Calculated properties

Crystal & Case & Theory & Remark & Result \\
\hline
breaking of the Si-O bond in a cluster model of SiO$_{2}$, Si(OH)$_{2}$F-OSiH$_{3}$, on reaction with HF in the aqueous phase & associative path, 1 extra explicit water, 1 M etchant & DLPNO-CCSD(T)/CBS//B3LYP-D4 plus ωB97M-V/SMD solvation & this method missed its lab check; in ωB97M-V/SMD it lies below a neighboring minimum, so is no barrier from that side & TS3 free energy vs. free reactants (Si-O bond rupture, 25 °C) 36.4 kJ/mol \\
aqueous Si–N bond cleavage in Si(NH$_{2}$)(OH)$_{2}$-N(SiH$_{3}$)$_{2}$ (Si3N4 cluster model) by H2O with the assistance of NH$_{3}$ & associative attack at 1 molar etchant, with 3 more water molecules included explicitly & ωB97M-V/C-PCM//B3LYP-D4 & this method missed its lab check; in ωB97M-V/SMD it lies below a neighboring minimum, so is no barrier from that side & G(TS3, H transfer) − G(isolated reactants) at 25 °C 62.8 kJ/mol; ΔG(TS4) vs. separated reactants (Si-N breaks, H transfer, 25 °C) 68.7 kJ/mol \\
aqueous-phase Ge-O bond scission by H$_{3}$PO$_{4}$ in the SiGe oxide model cluster Ge(OH)F$_{2}$-OSiH$_{3}$ & associative attack at 1 molar etchant, with 3 more water molecules included explicitly & ωB97M-V/C-PCM//B3LYP-D4 & this method missed its lab check; in ωB97M-V/SMD it lies below a neighboring minimum, so is no barrier from that side & G(TS3, H transfer) − G(isolated reactants) at 25 °C -20.7 kJ/mol; ΔG‡ of TS4 (H transfer) measured from the separated reactants at 25 °C -4.6 kJ/mol \\
the aqueous cleavage of the Si-O bond of SiF3-OSi(OH)3 (a cluster model of SiO2) by F⁻ & 6 further explicit waters, etchant at 1 mol/L, associative path & LC-ωPBE-D3(BJ)/SMD//B3LYP-D4 & this method missed its lab check; in ωB97M-V/SMD it lies below a neighboring minimum, so is no barrier from that side & G(TS3, H transfer) − G(isolated reactants) at 25 °C -29.9 kJ/mol; ΔG‡ of TS4 (H transfer) measured from the separated reactants at 25 °C -27.5 kJ/mol \\
the aqueous cleavage of the Y-O bond of YF2(H2O)-OY(OH)2(H2O) (a cluster model of Y2O3) by F⁻ & 3 further explicit waters, etchant at 1 mol/L, a path on which the metal first binds the new group & LC-ωPBE-D3(BJ)/SMD//B3LYP-D4 & this method missed its lab check; in ωB97M-V/SMD it lies below a neighboring minimum, so is no barrier from that side; includes the metal's uptake of water; the metal may hold too few waters; forms with a further bridge, which can be much lower, were left out & TS3 free energy vs. free reactants (Y-O bond rupture, 25 °C) -36.7 kJ/mol \\
H$_{3}$O⁺-assisted cleavage of the Si–Ge bond by HF in water for the SiH(OH)$_{2}$-GeH$_{3}$ cluster model of SiGe & extra explicit H2O: 3, etchant: 1 mol/L, preassociated, mechanism: associative & LC-ωPBE-D3(BJ)/SMD//B3LYP-D4 & this method missed its lab check; in ωB97M-V/SMD it lies below a neighboring minimum, so is no barrier from that side & relative free energy of TS3 (2 H transfers, 25 °C, isolated reactants = 0) 73.4 kJ/mol \\
OH⁻-induced Si-H bond rupture in the Si(CH$_{3}$)$_{3}$-H cluster of hydrogen-rich SiC or SiCO in water & associative attack at 1 molar etchant, with 3 more water molecules included explicitly & PBE0-D3(BJ)/SMD//B3LYP-D4 & this method missed its lab check; in ωB97M-V/SMD it lies below a neighboring minimum, so is no barrier from that side & G(TS3, H transfer) − G(isolated reactants) at 25 °C 30.6 kJ/mol \\
cleavage of the Si–O bond in Si(OH)$_{3}$-OH by aqueous H$_{2}$PO$_{4}$⁻ & associative attack at 1 molar etchant, with 3 more water molecules included explicitly & ωB97M-V/SMD//B3LYP-D4 & this method missed its lab check & TS3 free energy vs. free reactants (Si-O bond rupture, 25 °C) 52.0 kJ/mol \\
Si-O bond-breaking step in the wet etch of Si(CH$_{3}$)(OH)$_{2}$-OSi(OH)$_{3}$ (low-k organosilicate glass cluster model) by aqueous HF with HCl & extra explicit H2O: 3, etchant: 1 mol/L, preassociated, mechanism: associative & ωB97M-V/SMD//B3LYP-D4 & this method missed its lab check; in ωB97M-V/SMD it lies below a neighboring minimum, so is no barrier from that side & free energy of the third transition state (Si-O bond breaking with hydrogen transfer) with respect to the isolated reactants at 25 °C 34.0 kJ/mol \\
the aqueous cleavage of the Si-H bond of Si(OSiH3)2(SiH3)-H (a cluster model of silicon's native oxide) by OH⁻ with N(CH3)4⁺ & 3 further explicit waters, etchant at 1 mol/L, its parts already together, associative path & PBE0-D3(BJ)/SMD//B3LYP-D4 & this method missed its lab check; in ωB97M-V/SMD it lies below a neighboring minimum, so is no barrier from that side & G(TS3, H transfer) − G(isolated reactants) at 25 °C -1.0 kJ/mol \\
Si–Si bond scission by HF$_{2}$⁻ in water for the silicon model cluster Si(SiH$_{3}$)F$_{2}$–SiH$_{3}$ & associative attack at 1 molar etchant, with 6 more water molecules included explicitly & PBE0-D3(BJ)/SMD//B3LYP-D4 & this method missed its lab check; no saddle was found, so a constrained structure stands in for it & TS3 Gibbs energy relative to the reactant asymptote, Si-Si bond rupture, 25 °C 55.1 kJ/mol \\
rupture of the Si–N linkage of Si(NH$_{2}$)$_{3}$–NH$_{2}$ (a molecular model of silicon nitride) by H$_{3}$PO$_{4}$ and H$_{3}$O⁺ acting together in water & extra explicit H2O: 3, etchant: 1 mol/L, preassociated, mechanism: associative & ωB97M-V/C-PCM//B3LYP-D4 & this method missed its lab check & Gibbs free energy of TS3 (Si-O bond formation) relative to the separated reactants at 25 °C -79.8 kJ/mol; free energy of intermediate 5 (adduct) at 25 °C with respect to the separated reactants -179.1 kJ/mol \\